r²SCAN+rVV10 predicts that the reaction O-H* + SiI4 → O-SiI3* + HI (first ligand exchange) on hydroxylated monoclinic HfO2(-111), with 2.3 terminal OH and 2.3 bridging OH per nm² (1.31 nm² cell) (remark: includes a rearrangement of the surface; the reference surface relaxed to a lower form; the surface rearranged as it relaxed) has a ZPE contribution to the adsorption energy of the intact reactant of -0.01 eV.
r²SCAN + one-dimensional multiphonon theory with HSE06 coupling gives Pt replacing Al in α-Al2O3 (net spin 0 μB at charge +1 and 1 μB at charge 0) (remark: the carrier changes its orbital on the way; such values missed their lab check badly, and real capture can be far faster) a direct multiphonon-emission cross section for valence-band hole capture at 300 K, q = 0 of 1.3e-21 cm².
r²SCAN+rVV10 predicts that the reaction O-InEt2* + H2O → O-InEt(OH)* + C2H6 (co-reactant's ligand exchange; following O-H* + InEt3 → O-InEt2* + C2H6; the grafted In is bonded to one O and two OH of the surface) on hydroxylated β-Ga2O3(010) surface (5.8 terminal OH nm⁻², 5.8 bridging OH nm⁻²) (1.37 nm² cell) (remark: not checked against measurements) has an E_ads of the unreacted molecule (negative = bound) of -0.82 eV, an overall reaction energy, from separated reactants to separated products of -1.04 eV, an E_rxn at the most stable site found (separated products vs. separated reactants) of -1.83 eV, a product-complex energy relative to the separated reactants (products adsorbed, not yet desorbed) of -1.37 eV and a ΔE_des of the gaseous product of 0.34 eV.
PBEsol on HSE06 geometries gives the complex formed by a N interstitial defect and S replacing C in 4H-SiC (4H polytype, charge 0, spin 1/2, on the hexagonal site of C, about C1 symmetry, nucleus: N with 1 S at 1.59 Å and 2 Si at 1.71 to 1.73 Å, part of the defect, 3.07 Å from the atom with the most spin) (remark: this charge is never the stable one) an isotropic part of the nitrogen-14 hyperfine tensor of 1.12 MHz, a ¹⁴N anisotropic hyperfine constant b (A∥ = a + 2b) of 0.08 MHz and a Voronoi atomic spin population ρ of 0.002 electrons.